DFT results

Li6Ta2NbO6 (P-31m); PBEsol (remark: doubtful: the cell and its end members may not have kept one structure); enthalpy of mixing ΔH_mix from the P-3m1 end members Li2TaO2 and Li2NbO2 -1.135 meV/atom
Sb2SSeTe (No. 160), two-dimensional structure, 2 monolayers; PBE+D3; cleaving energy 0.52 J m-2
In3NP2(11-20) surface (No. 156), 7.9 Å slab; r²SCAN; E_vac − E_VBM 5.40 eV
GeSc2Te4 (No. 119); PBE; unit cell dimension a 5.920 angstrom; length of lattice vector c 11.76 angstrom
scheelite-type ZnCaF4(001) surface, 5.6 Å slab; LDA (remark: doubtful: it includes the strain energy of another functional's geometry); E_surf 0.68 J m-2
ordered Si0.5Ge0.5 (No. 164), neutral point defect Si_Ge, supercell of 36 atoms, under silicon-rich conditions; PBE (remark: doubtful); defect formation energy 0.07 eV
MnSe2 (Pa-3), (001) surface, 5.8 Å film; r²SCAN (remark: not the ground state); calculated bandgap energy 0.00 eV
silver nitrite (No. 44), point defect Hg_Ag, 1 out of 8; r2SCAN+D3(BJ) (remark: doubtful: two programs disagree under rev-vdW-DF2); b-axis lattice constant 6.392 angstrom